First-principles data

## a-Ta2O5 (4.7 OH/nm²), reaction O-H* + HfCl4 → O-HfCl3* + HCl at a full inhibitor layer of acetic acid (bound by AcOH + OH* → C2H3O2* + H2O; 3.9 per nm²), less one molecule per cell,, in-plane cell area 1.27 nm²
r2SCAN+rVV10 results
remark: one patch of a glass that a learned potential made; the slab has a lower form
d(H–Cl) of the reacting pair at the TS: 1.39 Å
d(Hf–O) of the reacting pair at the TS: 2.07 Å
d(O–H) of the reacting pair at the TS: 1.49 Å
d(Hf–Cl) of the reacting pair at the TS: 2.88 Å

## a-SiO2 (4.1 OH/nm²), reaction O-H* + AlCl3 → O-AlCl2* + HCl at a full inhibitor layer of (dimethylamino)trimethylsilane (bound by SiMe3(NMe2) + H* → SiC3H9* + C2H7N; 2.8 per nm²), in-plane cell area 1.45 nm²
r2SCAN+rVV10 results
remark: one patch of a glass that a learned potential made; the slab has a lower form
d(H–Cl) of the reacting pair at the TS: 1.32 Å
d(Al–O) of the reacting pair at the TS: 1.83 Å
d(O–H) of the reacting pair at the TS: 1.73 Å
d(Al–Cl) of the reacting pair at the TS: 2.45 Å

## a-Al2O3 (7.2 OH/nm²), reaction O-H* + HfCl4 → O-HfCl3* + HCl at a full inhibitor layer of (dimethylamino)trimethylsilane (bound by SiMe3(NMe2) + H* → SiC3H9* + C2H7N; 2.7 per nm²), less one molecule per cell,, in-plane cell area 1.11 nm²
r2SCAN+rVV10 results
remark: one patch of a glass that a learned potential made; the slab has a lower form
d(H–Cl) of the reacting pair at the TS: 1.37 Å
smaller reactive Hf-O separation at the transition state: 2.02 Å
transition-state Hf-O distance of the reacting pairs, longer of the two: 2.31 Å
d(O–H) of the reacting pair at the TS: 1.52 Å
d(Hf–Cl) of the reacting pair at the TS: 2.93 Å

## a-HfO2 (6.7 OH/nm²), reaction O-H* + HfCpCl3 → O-Hf(C5H5)Cl2* + HCl (HfCpCl3 = trichloro(cyclopentadienyl)hafnium) at a full inhibitor layer of (dimethylamino)trimethylsilane (bound by SiMe3(NMe2) + H* → SiC3H9* + C2H7N; 2.5 per nm²), less one molecule per cell,, in-plane cell area 1.19 nm²
r2SCAN+rVV10 results
remark: one patch of a glass that a learned potential made
d(H–Cl) of the reacting pair at the TS: 1.41 Å
d(Hf–O) of the reacting pair at the TS: 2.01 Å
d(O–H) of the reacting pair at the TS: 1.42 Å
d(Hf–Cl) of the reacting pair at the TS: 3.12 Å

## amorphous TiO2 with 4.1 OH per nm², reaction [C4H10O3P]H* + HfCl4 → [C4H10O3P]HfCl3* + HCl at a full inhibitor layer of butylphosphonic acid (bound by BuPO3H2 + OH* → PC4H10O3* + H2O; 3.4 per nm²), 1.46 nm² cell
r2SCAN+rVV10 results
remark: an unconfirmed saddle; one patch of a glass that a learned potential made
d(H–Cl) of the reacting pair at the TS: 1.43 Å
d(Hf–O) of the reacting pair at the TS: 2.17 Å
d(O–H) of the reacting pair at the TS: 1.40 Å
d(Hf–Cl) of the reacting pair at the TS: 2.70 Å